formula	system	theory	remark	core-level Rh 3d5/2 binding energy (from the Fermi level, calibrated to one measured line) [eV]	core-level Rh 3d5/2 binding-energy shift (relative to the substrate's own line) [eV]	initial-state part of the Rh 3d5/2 shift (relative to the substrate's own line) [eV]	final-state (screening) part of the Rh 3d5/2 shift (relative to the substrate's own line) [eV]
Rh(111) (clean surface)	surface Rh atom (bonded to 9 Rh, and to F of the adsorbate; level with the adsorbate-free surface's top heavy atom; one of 6 alike) beside the adsorbed product of the step WF5* → WF4* + F* (earlier: WF6 dissociates at its bond to F), adsorbed at an areal density of 1.01/nm²	r2SCAN ΔSCF on r2SCAN+rVV10 geometries	its lab check passed, but had no case like this; the product may have lower forms	306.86	-0.35	-0.37	0.02